## low-cristobalite SiO2(101) surface with 4.9 F per 100 Å², etch step (*O)3SiF + HF(g) + HF(g) → (*O)2SiF2 + *OH + HF(g) (HF breaking the Si-O back bond, with a second HF as the proton's relay), simulation box with 1.63 nm² in-plane area
r2SCAN+rVV10 results
highest occupied energy level of the slab relative to vacuum after the reaction step and removal of any gaseous product: -9.19 eV
slab LUMO energy vs. vacuum after reaction, with any gas-phase product removed: -2.15 eV
change in perpendicular dipole moment per cell from the starting surface to the end of the step (positive towards the vacuum, any evolved gas removed): 0.16 e Å

## NH2/NH-terminated β-Si3N4(0001) (6.0 NH2/nm², 6.0 NH/nm²), etch step (*N)2(*NH)Si(CH3) + HF(g) → (*N)2SiF(CH3)···*NH2 (HF adding across the Si-N back bond (to *NH)), simulation box with 1.50 nm² in-plane area
r2SCAN+rVV10 results
highest occupied orbital energy of the initial slab on the absolute vacuum scale: -4.31 eV
lowest unoccupied level of the slab relative to the vacuum level before reaction: -0.57 eV
outward dipole moment of the cell at the TS relative to the unreacted surface: -0.19 e Å

## H-Si(110) surface with each top Si atom singly terminated, etch step Cl2(g) → Cl (on a further H) + Cl (on the site's own Si and its neighbour Si), with the surface's Si-Si (the named bond) and Si-H parted, which frees HCl (the first reaction of Cl2 near the Si-Si chain bond of (*Si)(*SiH)SiCl2; once the site has reacted with 1 HCl), simulation box with 1.25 nm² in-plane area
r2SCAN+rVV10 results
remark: its k-points omit Γ, so the gap may be too wide
highest occupied orbital energy of the initial slab on the absolute vacuum scale: -5.55 eV
lowest unoccupied level of the slab relative to the vacuum level before reaction: -3.52 eV

## amorphous HfO2 with 6.7 OH/nm², inhibitor layer of trimethylamine (bound by NMe3 → NMe3*), supercell area 1.19 nm², surface density 0.8 molecules per nm²
r2SCAN+rVV10 results
remark: one patch of a glass that a learned potential made; this layer may not form
HOMO level of the slab relative to vacuum: -5.35 eV
lowest unoccupied state of the slab, referenced to vacuum: -1.02 eV

## Si0.5Ge0.5(100)-(2×1) with one H per dimer atom, after Cl substitution of 4.9 H per nm², periodic surface cell, 1.23 nm² in area
HSE06//r2SCAN+rVV10 results
remark: one random arrangement of the alloy; r2SCAN+rVV10 missed its lab check on level shifts
slab VBM vs. vacuum: -6.28 eV
absolute conduction band edge energy of the slab (vacuum scale): -4.57 eV

## Ge(100)-(2×1), with one H on each dimer atom, etch step (*Ge)2(*GeH)GeH + F(g) → (*Ge)2(*GeH)Ge• + HF(g) (F• taking H), 1.28 nm² cell
r2SCAN+rVV10 results
remark: its k-points omit Γ, so the gap may be too wide
highest occupied orbital energy of the initial slab on the absolute vacuum scale: -4.92 eV
lowest unoccupied level of the slab relative to the vacuum level before reaction: -3.54 eV
highest occupied energy level of the slab relative to vacuum after the reaction step and removal of any gaseous product: -4.94 eV
slab LUMO energy vs. vacuum after reaction, with any gas-phase product removed: -4.17 eV